Relaxed structures from a DFT study of Mo on Ga's site in GaAlSb2 (P-4m2)

They can include metastable forms and reference structures, such as a clean host or a free molecule. Learned potentials proposed many of the starting structures, and made any amorphous part.

A periodic cell (Al12Ga11MoSb24, charge +3), relaxed in r2SCAN+rVV10 with forces of up to 0.12 eV/Å left:
48
Lattice="-4.3383 -8.6766 -6.1288 4.3383 -8.6766 6.1288 -8.6766 4.3383 6.1288" pbc="T T T"
Al -6.517 -6.543 -3.072
Sb -6.512 -4.358 -1.564
Sb -2.193 -12.999 -1.518
Sb -6.487 -8.686 -1.517
Sb -2.175 -8.667 -1.5
Sb -2.18 -4.313 -1.497
Mo -0.042 -17.284 0.046
Ga -4.346 -12.993 0.002
Ga -4.344 -8.683 0.013
Ga -8.63 -4.369 0.024
Ga -4.363 -4.357 -0.003
Sb 0.057 -15.083 1.515
Sb -4.349 -10.858 1.539
Sb -0.01 -10.81 1.54
Sb -8.677 -6.546 1.519
Sb -4.336 -6.51 1.521
Sb -0.001 -6.515 1.542
Sb -8.65 -2.178 1.498
Sb -4.345 -2.186 1.517
Sb -0.005 -2.129 1.461
Al -6.528 -10.835 3.035
Al -6.499 -6.521 3.045
Al -2.181 -10.854 3.06
Al -10.815 -6.492 3.076
Al -2.175 -6.503 3.06
Al -10.771 -2.167 3.092
Al -6.509 -2.201 3.063
Al -2.206 -2.178 3.081
Sb -6.465 -8.692 4.59
Sb -2.173 -8.682 4.57
Sb -6.502 -4.359 4.607
Sb -2.154 -4.344 4.595
Sb -6.491 -0.014 4.598
Sb -6.595 -13.058 4.671
Sb 2.155 -8.691 4.667
Ga -8.654 -8.575 6.046
Ga -4.319 -8.678 6.124
Ga -8.655 -4.327 6.114
Ga -4.326 -4.331 6.098
Ga -8.653 -0.063 6.083
Ga -4.328 -0.022 6.106
Ga -0.103 -8.675 6.189
Sb -4.336 -6.495 7.614
Sb 0.001 -6.481 7.649
Sb -4.349 -2.186 7.637
Al -2.181 -6.56 9.146
Al -6.484 -6.539 9.149
Al -6.491 -2.128 9.186

A periodic cell (Al12Ga11MoSb24, charge +1, atomic moments summing to 1.8 μB), relaxed in r2SCAN+rVV10:
48
Lattice="-4.3383 -8.6766 -6.1288 4.3383 -8.6766 6.1288 -8.6766 4.3383 6.1288" pbc="T T T"
Mo -4.337 -8.67 -6.06
Al -6.534 -6.51 -3.048
Sb -2.182 -13.012 -1.526
Sb -6.498 -8.682 -1.527
Sb -2.173 -8.673 -1.528
Sb -6.513 -4.336 -1.527
Sb -2.188 -4.328 -1.529
Ga -4.345 -13.002 0.001
Ga -4.335 -8.676 0.002
Ga -8.661 -4.347 0.025
Ga -4.349 -4.347 0.004
Sb -0.004 -15.101 1.536
Sb -4.332 -10.845 1.519
Sb 0 -10.828 1.531
Sb -8.669 -6.522 1.52
Sb -4.33 -6.512 1.516
Sb 0.005 -6.526 1.529
Sb -8.669 -2.164 1.514
Sb -4.343 -2.176 1.515
Sb -0.008 -2.249 1.524
Al -6.511 -10.827 3.043
Al -2.172 -10.852 3.064
Al -10.828 -6.504 3.065
Al -6.497 -6.502 3.054
Al -2.168 -6.505 3.06
Al -10.82 -2.164 3.067
Al -6.505 -2.183 3.057
Al -2.197 -2.178 3.079
Sb -6.516 -13.014 4.608
Sb -6.488 -8.671 4.585
Sb -2.165 -8.679 4.584
Sb 2.165 -8.674 4.623
Sb -6.505 -4.344 4.596
Sb -2.17 -4.348 4.603
Sb -6.493 -0.01 4.584
Ga -4.326 -8.678 6.119
Ga -8.668 -8.617 6.073
Ga -8.671 -4.337 6.11
Ga -4.338 -4.341 6.12
Ga -8.673 -0.062 6.071
Ga -4.334 -0.003 6.119
Ga -0.037 -8.674 6.159
Sb -4.338 -6.509 7.633
Sb -4.336 -2.175 7.634
Sb -0.009 -6.49 7.651
Al -6.493 -6.521 9.175
Al -2.183 -6.528 9.178
Al -6.49 -2.145 9.179

A periodic cell (Al12Ga11MoSb24, charge -1), relaxed in r2SCAN+rVV10 with forces of up to 0.16 eV/Å left:
48
Lattice="-4.3383 -8.6766 -6.1288 4.3383 -8.6766 6.1288 -8.6766 4.3383 6.1288" pbc="T T T"
Al -2.185 -10.858 -3.071
Al -6.515 -6.497 -3.059
Al -2.18 -6.488 -3.074
Sb -2.179 -13.027 -1.545
Sb -6.525 -8.671 -1.527
Sb -2.167 -8.671 -1.548
Sb -6.516 -4.334 -1.52
Sb -2.169 -4.327 -1.545
Ga -0.015 -13.034 -0.01
Ga -4.335 -8.665 -0.023
Ga -0.018 -8.677 -0.001
Ga -8.704 -4.333 -0.023
Ga -4.334 -4.326 -0.009
Ga -0.013 -4.323 0
Sb -0.012 -15.207 1.518
Sb -0.012 -10.856 1.497
Sb -4.329 -10.835 1.492
Sb -8.69 -6.503 1.51
Sb -4.343 -6.502 1.512
Sb -0.01 -6.505 1.503
Sb -8.692 -2.167 1.508
Sb -4.347 -2.163 1.52
Sb -0.016 -2.14 1.515
Al -6.496 -10.852 3.034
Al 2.147 -10.852 3.04
Al 2.149 -6.516 3.048
Al -2.171 -10.853 3.057
Al -6.521 -6.509 3.052
Al -2.172 -6.51 3.059
Al -6.524 -2.168 3.051
Al -2.176 -2.18 3.074
Sb -6.553 -13.013 4.589
Sb -6.528 -8.685 4.573
Sb -2.185 -8.684 4.591
Sb 2.174 -8.69 4.596
Sb -6.525 -4.338 4.59
Sb -2.191 -4.348 4.607
Sb -6.525 0 4.582
Ga -4.361 -8.682 6.106
Ga -0.007 -8.681 6.112
Mo 4.319 -8.672 6.13
Ga -4.359 -4.344 6.133
Ga -0.004 -4.343 6.117
Ga -4.36 0.003 6.12
Sb -4.353 -6.521 7.638
Sb -0.004 -6.513 7.637
Sb -4.353 -2.166 7.639
Al -2.17 -6.506 9.174

A periodic cell (Al12Ga11MoSb24, charge -1, atomic moments summing to 1.6 μB), relaxed in r2SCAN+rVV10 with forces of up to 0.11 eV/Å left:
48
Lattice="-4.3383 -8.6766 -6.1288 4.3383 -8.6766 6.1288 -8.6766 4.3383 6.1288" pbc="T T T"
Al -2.179 -10.853 -3.038
Al -6.541 -6.472 -3.004
Al -2.167 -6.479 -3.036
Sb -2.156 -13.039 -1.532
Sb -6.524 -8.665 -1.507
Sb -2.146 -8.664 -1.524
Sb -6.517 -4.298 -1.489
Sb -2.156 -4.31 -1.515
Ga -0.008 -13.105 0.046
Ga -4.325 -8.66 -0.016
Ga 0.006 -8.677 0.015
Mo -12.911 -4.327 -0.014
Ga -8.719 -4.323 -0.018
Ga -4.328 -4.32 0.014
Ga -0.003 -4.268 0.051
Sb 0.01 -10.87 1.497
Sb -4.311 -10.833 1.485
Sb -8.703 -6.499 1.516
Sb -4.347 -6.505 1.524
Sb 0 -6.498 1.506
Sb -8.7 -2.16 1.517
Sb -4.341 -2.156 1.532
Sb -0.04 -15.263 1.619
Sb -0.043 -2.087 1.591
Al -6.484 -10.816 2.998
Al -2.154 -10.844 3.054
Al -6.531 -6.515 3.063
Al -2.167 -6.517 3.058
Al -6.526 -2.155 3.055
Al -2.202 -2.181 3.119
Sb -6.475 -13.02 4.459
Sb -6.531 -8.692 4.59
Sb -2.155 -8.685 4.591
Sb 2.25 -8.697 4.593
Sb -2.182 -4.365 4.617
Sb -6.518 -4.333 4.587
Sb -6.531 0.013 4.595
Ga -4.343 -8.692 6.092
Ga 0.054 -8.7 6.083
Ga -4.353 -4.355 6.129
Ga 0.011 -4.35 6.121
Ga -4.364 0.006 6.127
Sb -4.349 -6.536 7.625
Sb 0.033 -6.535 7.619
Sb -4.349 -2.171 7.631
Al -2.146 -6.544 9.121
Al -6.509 -6.519 9.169
Al -6.513 -2.181 9.182

A periodic cell (Al12Ga11MoSb24, charge -3), relaxed in r2SCAN+rVV10 with forces of up to 0.11 eV/Å left:
48
Lattice="-4.3383 -8.6766 -6.1288 4.3383 -8.6766 6.1288 -8.6766 4.3383 6.1288" pbc="T T T"
Al -2.238 -10.862 -3.046
Al -2.24 -6.457 -3.042
Al -6.539 -6.44 -3.03
Sb -2.175 -13.04 -1.537
Sb -2.138 -8.657 -1.53
Sb -6.536 -8.647 -1.54
Sb -6.498 -4.273 -1.474
Sb -2.139 -4.307 -1.504
Ga -4.331 -8.651 -0.042
Ga -8.68 -4.323 0.015
Ga -4.309 -4.297 0.032
Ga -0.045 -13.117 0.089
Ga -0.015 -8.686 0.051
Ga 0.008 -4.247 0.097
Sb 0.01 -10.872 1.529
Sb -4.324 -10.832 1.451
Sb -8.719 -6.509 1.532
Sb -4.359 -6.507 1.521
Sb -0.003 -6.5 1.526
Sb -8.731 -2.158 1.542
Sb -4.357 -2.128 1.537
Sb -0.049 -1.998 1.525
Sb -0.067 -15.343 1.561
Al -6.487 -10.806 2.987
Al -2.181 -10.827 3.055
Al 2.164 -10.813 3.091
Al 2.153 -6.568 3.096
Al -6.544 -6.53 3.075
Al -2.186 -6.533 3.067
Al -6.543 -2.153 3.063
Al -2.182 -2.181 3.089
Sb -6.348 -13.016 4.405
Sb -6.574 -8.699 4.603
Sb -2.174 -8.687 4.606
Sb -2.195 -4.367 4.611
Sb -6.545 -4.337 4.596
Sb -6.538 0.018 4.595
Sb 2.423 -8.698 4.678
Mo -8.403 -12.993 6.048
Ga 0.122 -8.722 6.002
Ga -4.37 -8.703 6.088
Ga -4.368 -4.367 6.126
Ga 0.001 -4.394 6.13
Ga -4.363 0.001 6.12
Sb 0.021 -6.584 7.605
Sb -4.375 -6.547 7.628
Sb -4.369 -2.174 7.634
Al -2.156 -6.543 9.109

A periodic cell (Al12Ga11MoSb24, charge -3, atomic moments summing to 1.3 μB), relaxed in r2SCAN+rVV10 with forces of up to 0.11 eV/Å left:
48
Lattice="-4.3383 -8.6766 -6.1288 4.3383 -8.6766 6.1288 -8.6766 4.3383 6.1288" pbc="T T T"
Al -6.474 -6.474 -3.056
Al -2.174 -10.878 -3.026
Al -2.18 -6.457 -3.037
Sb -2.158 -13.067 -1.529
Sb -6.516 -8.654 -1.522
Sb -2.124 -8.662 -1.546
Sb -6.455 -4.301 -1.517
Sb -2.107 -4.291 -1.521
Ga -8.675 -8.673 0.009
Ga -4.305 -8.662 -0.033
Ga -0.003 -8.672 0.023
Ga -8.652 -4.325 -0.036
Ga -4.28 -4.301 -0.003
Ga -0.027 -13.149 0.075
Ga 0.024 -4.22 0.089
Sb -0.008 -10.885 1.465
Sb -4.33 -10.839 1.473
Sb -8.687 -6.493 1.527
Sb -4.343 -6.497 1.508
Sb -0.017 -6.476 1.48
Sb -8.694 -2.171 1.526
Sb -4.325 -2.144 1.531
Sb 0.021 -15.355 1.552
Sb 0.033 -2.009 1.561
Al -6.479 -10.879 3.046
Al -2.161 -10.837 3.041
Al 2.128 -10.836 3.041
Al 2.123 -6.543 3.049
Al -6.521 -6.532 3.067
Al -2.174 -6.514 3.056
Al -2.134 -2.167 3.081
Al -6.512 -2.147 3.059
Sb -6.488 -13.018 4.604
Sb -6.565 -8.706 4.592
Sb -2.232 -8.681 4.592
Sb 2.13 -8.696 4.579
Sb -2.187 -4.354 4.608
Sb -6.518 -4.336 4.589
Sb -6.513 0.011 4.607
Ga -4.395 -8.684 6.119
Ga -0.02 -8.687 6.078
Ga -4.35 -4.357 6.137
Ga 0.007 -4.376 6.124
Sb 0.018 -6.542 7.642
Sb -4.347 -6.524 7.662
Sb -4.354 -2.177 7.654
Al -2.139 -6.489 9.188
Mo -4.355 -4.345 12.162

A periodic cell (Al12Ga11MoSb24, charge -2, atomic moments summing to 0.6 μB), relaxed in r2SCAN+rVV10 with forces of up to 0.15 eV/Å left:
48
Lattice="-4.3383 -8.6766 -6.1288 4.3383 -8.6766 6.1288 -8.6766 4.3383 6.1288" pbc="T T T"
Al -2.205 -10.859 -3.048
Al -6.524 -6.466 -3.032
Al -2.198 -6.47 -3.05
Sb -2.163 -13.037 -1.538
Sb -6.529 -8.656 -1.524
Sb -2.141 -8.661 -1.533
Sb -6.503 -4.299 -1.494
Sb -2.145 -4.316 -1.519
Ga -0.02 -13.094 0.048
Ga -4.326 -8.653 -0.034
Ga -0.005 -8.679 0.032
Mo -12.893 -4.329 -0.026
Ga -8.69 -4.326 -0.007
Ga -4.316 -4.313 0.011
Ga 0 -4.274 0.06
Sb 0.012 -10.872 1.506
Sb -4.316 -10.83 1.467
Sb -8.703 -6.503 1.525
Sb -4.349 -6.503 1.521
Sb 0.004 -6.497 1.515
Sb -8.707 -2.161 1.523
Sb -4.345 -2.151 1.533
Sb -0.036 -2.069 1.547
Sb -0.037 -15.279 1.567
Al -6.476 -10.835 3.007
Al -2.163 -10.842 3.05
Al 2.161 -10.837 3.066
Al -6.531 -6.52 3.069
Al -2.171 -6.519 3.06
Al 2.158 -6.546 3.075
Al -6.53 -2.156 3.058
Al -2.179 -2.18 3.097
Sb -6.453 -13.017 4.495
Sb -6.54 -8.698 4.59
Sb -2.165 -8.686 4.594
Sb 2.284 -8.7 4.641
Sb -2.191 -4.361 4.613
Sb -6.526 -4.335 4.595
Sb -6.531 0.012 4.593
Ga -4.352 -8.691 6.096
Ga 0.059 -8.701 6.071
Ga -4.357 -4.356 6.136
Ga 0.005 -4.364 6.118
Ga -4.361 0.003 6.126
Sb -4.356 -6.535 7.636
Sb 0.02 -6.544 7.621
Sb -4.354 -2.169 7.641
Al -2.15 -6.523 9.139

A periodic cell (Al12Ga11MoSb24, charge -2, atomic moments summing to 2.3 μB), relaxed in r2SCAN+rVV10 with forces of up to 0.12 eV/Å left:
48
Lattice="-4.3383 -8.6766 -6.1288 4.3383 -8.6766 6.1288 -8.6766 4.3383 6.1288" pbc="T T T"
Al -6.507 -6.485 -3.053
Al -2.174 -10.866 -3.025
Al -2.171 -6.469 -3.03
Sb -2.163 -13.059 -1.536
Sb -6.531 -8.663 -1.521
Sb -2.145 -8.665 -1.533
Sb -6.463 -4.308 -1.528
Sb -2.127 -4.29 -1.526
Ga -4.33 -8.66 -0.028
Ga -0.015 -8.677 0.02
Ga -8.648 -4.327 -0.037
Ga -4.298 -4.316 -0.005
Ga -0.03 -13.156 0.069
Ga 0.009 -4.211 0.075
Sb -0.024 -10.889 1.459
Sb -4.338 -10.838 1.473
Sb -8.703 -6.497 1.512
Sb -4.361 -6.501 1.512
Sb -0.035 -6.473 1.462
Sb -8.698 -2.171 1.518
Sb -4.343 -2.152 1.521
Sb 0.005 -15.35 1.589
Sb 0.012 -2.013 1.584
Al -6.493 -10.853 3.027
Al -2.171 -10.839 3.037
Al 2.118 -10.848 3.019
Al -2.183 -6.514 3.045
Al 2.106 -6.518 3.026
Al -6.541 -6.525 3.062
Al -6.525 -2.151 3.057
Al -2.168 -2.167 3.08
Sb -6.436 -13.017 4.541
Sb 2.073 -8.687 4.522
Sb -6.565 -8.701 4.59
Sb -2.238 -8.679 4.582
Sb -2.194 -4.355 4.596
Sb -6.535 -4.336 4.586
Sb -6.526 0.014 4.6
Ga -4.395 -8.684 6.113
Ga -0.042 -8.692 6.072
Ga -4.363 -4.354 6.123
Ga -0.003 -4.361 6.109
Ga -4.358 -0.002 6.132
Sb -4.356 -6.52 7.648
Sb 0.01 -6.538 7.622
Sb -4.363 -2.181 7.646
Al -2.149 -6.509 9.162
Mo -4.358 -4.341 12.128

A periodic cell (Al12Ga11MoSb24, atomic moments summing to 0.9 μB), relaxed in r2SCAN+rVV10 with forces of up to 0.11 eV/Å left:
48
Lattice="-4.3383 -8.6766 -6.1288 4.3383 -8.6766 6.1288 -8.6766 4.3383 6.1288" pbc="T T T"
Mo -4.345 -8.673 -6.105
Al -6.524 -6.504 -3.051
Sb -2.168 -13.019 -1.524
Sb -6.503 -8.678 -1.524
Sb -2.164 -8.672 -1.528
Sb -6.5 -4.334 -1.525
Sb -2.161 -4.328 -1.533
Ga -4.339 -13.009 -0.002
Ga -4.331 -8.672 -0.002
Ga -8.67 -4.343 -0.005
Ga -4.33 -4.333 -0.003
Sb 0.001 -15.18 1.542
Sb -4.331 -10.843 1.516
Sb 0 -10.84 1.517
Sb -8.672 -6.512 1.519
Sb -4.333 -6.504 1.516
Sb 0.001 -6.515 1.518
Sb -8.673 -2.17 1.511
Sb -4.342 -2.166 1.517
Sb -0.003 -2.176 1.533
Al -6.507 -10.836 3.047
Al -2.165 -10.849 3.065
Al -10.831 -6.509 3.071
Al -6.505 -6.506 3.058
Al -2.167 -6.512 3.062
Al -10.822 -2.161 3.07
Al -6.51 -2.175 3.057
Al -2.187 -2.175 3.077
Sb -6.528 -13.014 4.605
Sb -6.51 -8.677 4.588
Sb -2.176 -8.682 4.596
Sb 2.175 -8.681 4.603
Sb -6.511 -4.341 4.595
Sb -2.173 -4.347 4.601
Sb -6.503 -0.007 4.589
Ga -8.671 -8.673 6.122
Ga -4.344 -8.681 6.117
Ga -0.012 -8.677 6.126
Ga -8.675 -4.337 6.125
Ga -4.343 -4.341 6.124
Ga -8.668 -0.01 6.118
Ga -4.338 0.001 6.122
Sb -4.34 -6.512 7.636
Sb -0.005 -6.503 7.647
Sb -4.341 -2.17 7.638
Al -6.505 -6.522 9.173
Al -2.175 -6.521 9.181
Al -6.506 -2.154 9.181

A periodic cell (Al12Ga11MoSb24, atomic moments summing to 2.4 μB), relaxed in r2SCAN+rVV10 with forces of up to 0.11 eV/Å left:
48
Lattice="-4.3383 -8.6766 -6.1288 4.3383 -8.6766 6.1288 -8.6766 4.3383 6.1288" pbc="T T T"
Al -2.18 -10.851 -3.045
Al -6.563 -6.471 -2.993
Al -2.173 -6.474 -3.04
Sb -2.163 -13.03 -1.527
Sb -6.519 -8.671 -1.513
Sb -2.155 -8.663 -1.531
Sb -6.541 -4.298 -1.486
Sb -2.192 -4.314 -1.499
Ga -4.329 -8.658 -0.02
Mo -12.89 -4.316 0.049
Ga -8.726 -4.329 0.007
Ga -4.362 -4.331 0.029
Sb 0.016 -10.853 1.519
Sb -4.304 -10.831 1.479
Sb -8.707 -6.509 1.515
Sb -4.346 -6.513 1.526
Sb 0.01 -6.504 1.521
Sb -8.707 -2.158 1.518
Sb -4.349 -2.161 1.535
Sb -0.06 -15.144 1.626
Sb -0.061 -2.185 1.597
Al -6.477 -10.818 2.984
Al -2.161 -10.849 3.055
Al -6.529 -6.512 3.054
Al -2.167 -6.511 3.058
Al -6.532 -2.164 3.054
Al -2.221 -2.193 3.128
Sb -6.469 -13.024 4.45
Sb -6.501 -8.693 4.576
Sb -2.132 -8.684 4.583
Sb 2.255 -8.693 4.614
Sb -2.184 -4.372 4.627
Sb -6.513 -4.34 4.585
Sb -6.519 0.011 4.584
Ga -8.664 -8.698 6.119
Ga -4.32 -8.695 6.089
Ga 0.054 -8.7 6.105
Ga -4.356 -4.358 6.13
Ga -8.669 -4.336 6.124
Ga 0.006 -4.346 6.124
Ga -8.679 0.023 6.122
Ga -4.358 0.002 6.121
Sb -4.345 -6.541 7.619
Sb 0.031 -6.53 7.616
Sb -4.34 -2.173 7.625
Al -2.148 -6.549 9.109
Al -6.488 -6.523 9.178
Al -6.489 -2.173 9.185

A periodic cell (Al24Ga23MoSb48, charge +1, atomic moments summing to 1.8 μB), relaxed in r2SCAN+rVV10:
96
Lattice="8.6766 0 -12.2576 4.3383 13.0149 -6.1288 8.6766 4.3383 12.2576" pbc="T T T"
Sb 10.844 8.678 -13.778
Sb 10.845 13.014 -13.775
Sb 15.186 13.017 -13.774
Ga 13.015 8.677 -12.258
Ga 13.016 13.011 -12.252
Mo 8.675 0 -12.249
Sb 8.672 2.204 -10.737
Sb 8.679 6.511 -10.728
Sb 13.016 6.508 -10.739
Sb 8.678 10.842 -10.736
Sb 13.014 10.843 -10.736
Sb 17.351 15.187 -10.74
Al 10.869 2.164 -9.188
Al 10.852 6.508 -9.196
Al 10.847 10.845 -9.193
Al 15.183 10.845 -9.197
Sb 6.515 4.341 -7.654
Sb 10.844 4.337 -7.659
Sb 6.518 8.667 -7.659
Sb 10.849 8.676 -7.656
Sb 15.185 8.677 -7.658
Sb 6.525 13.015 -7.658
Sb 10.848 13.016 -7.657
Sb 15.18 13.014 -7.66
Ga 8.682 4.335 -6.129
Ga 13.02 4.335 -6.137
Ga 8.685 8.669 -6.133
Ga 13.021 8.677 -6.134
Ga 8.705 13.017 -6.101
Ga 13.016 13.012 -6.13
Ga 17.342 13.008 -6.134
Sb 4.339 2.168 -4.609
Sb 8.679 2.168 -4.609
Sb 4.342 6.494 -4.607
Sb 8.677 6.505 -4.608
Sb 13.014 6.503 -4.613
Sb 4.337 10.813 -4.607
Sb 8.682 10.835 -4.609
Sb 13.011 10.843 -4.613
Sb 17.348 10.845 -4.61
Sb 13.01 15.183 -4.615
Sb 17.341 15.173 -4.607
Al 6.509 2.17 -3.068
Al 10.847 2.168 -3.066
Al 6.512 6.508 -3.067
Al 10.848 6.511 -3.068
Al 15.191 6.531 -3.084
Al 10.85 10.846 -3.064
Al 6.53 10.852 -3.054
Al 15.178 10.857 -3.075
Al 19.518 10.859 -3.077
Al 15.171 15.185 -3.067
Al 19.495 15.188 -3.055
Sb 6.514 4.337 -1.531
Sb 10.842 4.341 -1.532
Sb 15.161 4.342 -1.524
Sb 2.179 4.352 -1.537
Sb 6.503 8.676 -1.527
Sb 10.843 8.677 -1.528
Sb 15.174 8.685 -1.535
Sb 10.846 13.017 -1.53
Sb 15.18 13.018 -1.528
Ga 4.348 4.347 -0.01
Ga 8.678 4.34 0.002
Ga 12.979 4.34 0.03
Ga 8.678 8.678 -0.007
Ga 13.01 8.684 -0.006
Ga 17.351 8.72 -0.042
Ga 8.687 13.011 0
Ga 13.013 13.008 -0.01
Ga 17.343 13.014 -0.007
Ga 17.348 17.35 0
Sb 4.348 2.183 1.518
Sb 8.674 6.51 1.516
Sb 13.005 6.519 1.521
Sb 8.672 10.843 1.517
Sb 13.009 10.847 1.519
Sb 13.012 15.182 1.505
Al 10.851 15.163 3.048
Al 15.173 15.159 3.046
Al 6.514 2.172 3.065
Al 6.508 6.512 3.059
Al 10.836 6.509 3.062
Al 15.157 6.503 3.075
Al 10.84 10.84 3.054
Al 15.177 10.839 3.053
Sb 6.509 4.343 4.598
Sb 10.85 4.339 4.599
Sb 10.843 8.677 4.598
Sb 10.832 13.007 4.598
Ga 8.68 4.338 6.115
Ga 8.676 8.683 6.117
Ga 13.009 8.669 6.116
Ga 13.011 12.971 6.09
Sb 8.676 6.509 7.633
Al 10.836 6.532 9.174

A periodic cell (Al24Ga23MoSb48, charge -1), relaxed in r2SCAN+rVV10:
96
Lattice="8.6766 0 -12.2576 4.3383 13.0149 -6.1288 8.6766 4.3383 12.2576" pbc="T T T"
Al 10.852 10.836 -15.324
Sb 10.842 8.674 -13.779
Sb 10.845 13.015 -13.792
Sb 15.186 13.013 -13.792
Ga 8.681 8.676 -12.255
Ga 13.016 8.672 -12.26
Ga 8.689 13.014 -12.258
Ga 13.017 13.014 -12.27
Ga 8.678 4.331 -12.238
Sb 8.678 2.142 -10.743
Sb 8.677 6.514 -10.735
Sb 13.014 6.503 -10.735
Sb 8.679 10.844 -10.739
Sb 13.02 10.846 -10.74
Sb 17.353 15.175 -10.741
Al 6.515 2.181 -9.194
Al 10.842 2.18 -9.197
Al 6.512 6.516 -9.192
Al 10.843 6.511 -9.193
Al 15.19 10.849 -9.196
Al 6.516 10.851 -9.193
Al 10.848 10.853 -9.2
Sb 6.504 4.347 -7.654
Sb 6.503 8.678 -7.653
Sb 10.842 8.685 -7.657
Sb 15.19 8.681 -7.653
Sb 10.859 13.017 -7.652
Sb 15.2 13.018 -7.652
Sb 10.858 4.342 -7.649
Sb 6.477 13.015 -7.646
Ga 8.67 13.013 -6.153
Ga 4.345 4.335 -6.128
Ga 8.68 4.34 -6.136
Ga 13.019 4.342 -6.12
Ga 4.342 8.682 -6.105
Ga 8.671 8.68 -6.131
Ga 13.013 8.68 -6.138
Ga 13.028 13.016 -6.136
Ga 17.37 13.019 -6.128
Sb 4.34 2.171 -4.61
Sb 8.682 2.169 -4.612
Sb 4.338 6.497 -4.606
Sb 8.676 6.508 -4.607
Sb 13.014 6.519 -4.607
Sb 8.678 10.848 -4.608
Sb 13.019 10.848 -4.61
Sb 17.355 10.848 -4.604
Sb 4.339 10.875 -4.617
Sb 13.018 15.182 -4.604
Sb 17.354 15.187 -4.606
Al 2.178 2.164 -3.066
Al 6.511 2.168 -3.07
Al 10.848 2.175 -3.065
Al 2.173 6.504 -3.062
Al 6.505 6.507 -3.064
Al 10.844 6.509 -3.063
Al 15.177 6.505 -3.061
Al 6.503 10.834 -3.069
Al 10.844 10.844 -3.071
Al 15.185 10.844 -3.062
Al 15.191 15.185 -3.065
Sb 2.162 4.337 -1.527
Sb 6.502 4.337 -1.525
Sb 10.839 4.341 -1.519
Sb 15.216 4.338 -1.516
Sb 6.516 8.673 -1.517
Sb 10.853 8.678 -1.519
Sb 15.191 8.679 -1.524
Sb 10.849 13.013 -1.527
Sb 15.188 13.016 -1.524
Mo 0.001 0.003 0
Ga 4.331 4.331 -0.002
Ga 8.671 4.334 -0.001
Ga 13.028 4.338 -0.019
Ga 8.682 8.668 0.005
Ga 13.025 8.671 0.003
Ga 8.672 13.011 -0.012
Ga 13.018 13.015 0.001
Sb 4.339 2.163 1.52
Sb 8.68 6.5 1.531
Sb 13.017 6.502 1.525
Sb 8.684 10.844 1.519
Sb 13.018 10.845 1.523
Sb 13.014 15.178 1.526
Al 6.503 2.171 3.06
Al 6.506 6.507 3.067
Al 10.854 6.506 3.066
Al 10.85 10.849 3.068
Al 10.838 15.189 3.065
Sb 6.513 4.338 4.61
Sb 10.853 4.338 4.609
Sb 10.849 8.676 4.606
Sb 10.858 13.015 4.605
Ga 8.684 4.336 6.137
Ga 8.682 8.674 6.135
Sb 8.676 6.509 7.656

A periodic cell (Al24Ga23MoSb48, atomic moments summing to 2.4 μB), relaxed in r2SCAN+rVV10:
96
Lattice="8.6766 0 -12.2576 4.3383 13.0149 -6.1288 8.6766 4.3383 12.2576" pbc="T T T"
Al 10.86 10.861 -15.341
Sb 10.861 8.684 -13.8
Sb 10.853 13.021 -13.781
Sb 15.181 13.018 -13.786
Ga 8.695 8.692 -12.284
Ga 13.02 8.677 -12.262
Ga 13.019 13.014 -12.252
Mo 8.727 0.152 -12.195
Ga 8.679 4.393 -12.248
Sb 8.709 10.84 -10.762
Sb 13.016 6.507 -10.739
Sb 8.684 6.55 -10.731
Sb 13.021 10.843 -10.733
Sb 17.354 15.176 -10.741
Sb 8.625 2.321 -10.596
Al 10.854 2.197 -9.157
Al 6.51 6.503 -9.194
Al 10.853 6.514 -9.19
Al 10.855 10.845 -9.191
Al 15.191 10.845 -9.194
Al 15.192 15.183 -9.191
Sb 6.513 8.665 -7.657
Sb 15.187 8.675 -7.653
Sb 6.505 12.924 -7.714
Sb 10.845 13.016 -7.652
Sb 15.189 13.013 -7.651
Sb 6.484 4.375 -7.598
Sb 10.863 4.362 -7.624
Sb 10.852 8.679 -7.645
Ga 4.345 0.004 -6.133
Ga 4.316 4.35 -6.098
Ga 8.681 4.339 -6.117
Ga 13.03 4.346 -6.11
Ga 4.344 8.662 -6.134
Ga 8.678 8.671 -6.129
Ga 13.023 8.673 -6.124
Ga 8.662 13.004 -6.141
Ga 13.018 13.016 -6.129
Ga 17.363 13.014 -6.132
Sb 4.34 10.867 -4.668
Sb 4.333 2.167 -4.598
Sb 8.68 2.167 -4.599
Sb 4.332 6.51 -4.587
Sb 8.679 6.508 -4.598
Sb 13.03 6.51 -4.586
Sb 8.676 10.841 -4.609
Sb 13.017 10.846 -4.61
Sb 17.354 10.843 -4.611
Sb 13.01 15.186 -4.607
Sb 17.358 15.186 -4.611
Al 6.507 2.17 -3.063
Al 6.508 6.511 -3.059
Al 10.85 6.51 -3.06
Al 10.846 10.843 -3.071
Al 15.185 10.844 -3.07
Al 19.516 10.84 -3.06
Al 6.498 10.856 -3.08
Al 15.185 15.187 -3.072
Al 15.203 6.503 -3.05
Sb 2.167 4.326 -1.521
Sb 6.512 4.339 -1.522
Sb 10.86 4.34 -1.523
Sb 15.234 4.303 -1.524
Sb 6.509 8.687 -1.53
Sb 10.853 8.68 -1.523
Sb 15.193 8.68 -1.519
Sb 10.848 13.01 -1.532
Sb 15.192 13.016 -1.535
Ga 4.34 4.335 0
Ga 8.685 4.339 -0.001
Ga 13.041 4.341 -0.008
Ga 8.681 8.682 -0.008
Ga 13.021 8.679 0.003
Ga 8.678 13.01 -0.01
Ga 13.022 13.009 -0.016
Sb 4.319 2.162 1.517
Sb 8.671 6.512 1.517
Sb 13.014 6.509 1.522
Sb 8.681 10.846 1.519
Sb 13.021 10.848 1.52
Sb 13.019 15.173 1.503
Al 15.212 15.123 3.001
Al 10.853 15.164 3.045
Al 6.494 2.166 3.056
Al 6.506 6.507 3.062
Al 10.841 6.51 3.057
Al 15.125 6.556 3.138
Al 10.85 10.841 3.06
Sb 6.508 4.336 4.601
Sb 10.852 4.341 4.599
Sb 10.848 8.675 4.604
Sb 10.853 13.007 4.6
Ga 8.683 4.334 6.119
Ga 8.68 8.673 6.125
Sb 8.679 6.503 7.646
Al 10.837 6.484 9.2
